Compound & Case & Method & Remark & Result \\
\hline
reaction Mo(NH2)(Cp)* → Mo(Cp)* + NH2* on Mo/N-terminated β-Mo2N(001) & - & harmonic transition-state theory on rev-vdW-DF2 & this method missed its lab check on barriers & log10 k_f(200 °C) in s⁻¹ 2.7; log10 k_f(300 °C) in s⁻¹ 4.5; log10 k_f(400 °C) in s⁻¹ 5.8; log10 of the reverse rate constant in s⁻¹ at 300 °C, per site at unit coverages 8.6 \\
dissociation of adsorbed SiH2Cl2 into SiHCl2* and H* on Si-terminated NbSi2(10-12) & - & harmonic transition-state theory on optB88-vdW//rev-vdW-DF2 & the same calculation in rev-vdW-DF2 missed its lab check on barriers & log10 k_f(200 °C) in s⁻¹ 13.0; log10 k_f(300 °C) in s⁻¹ 13.1; log10 k_f(400 °C) in s⁻¹ 13.1; log10 of the reverse rate constant in s⁻¹ at 300 °C, per site at unit coverages 8.6; log10 of the reaction probability per gas-surface collision at 300 °C 0.0 \\
IrSi(011) surface reaction cyclo[C(CH2CH3)(SiCl2)CHCHCHCH]* → cyclo[C(CH2CH3)(SiCl)CHCHCHCH]* + Cl* (silicon termination, unit cell with b < a < c) & - & harmonic transition-state theory on RPBE//rev-vdW-DF2 & - & log10 k_f(200 °C) in s⁻¹ 9.7; log10 k_f(300 °C) in s⁻¹ 10.2; log10 k_f(400 °C) in s⁻¹ 10.6; log10 of the reverse rate constant in s⁻¹ at 300 °C, per site at unit coverages 7.7 \\
reaction CH3CO* → CH3C* + O* on Rh(111) precovered with 6.0 CH3C per nm² & simulation cell of 1.01 nm² in the surface plane & harmonic transition-state theory on optB88-vdW//rev-vdW-DF2 & the same calculation in rev-vdW-DF2 missed its lab check on clean surfaces' barriers & log10 k_f(200 °C) in s⁻¹ -5.8; log10 k_f(300 °C) in s⁻¹ -2.6; log10 k_f(400 °C) in s⁻¹ -0.4; log10 of the reverse rate constant in s⁻¹ at 300 °C, per site at unit coverages -1.4 \\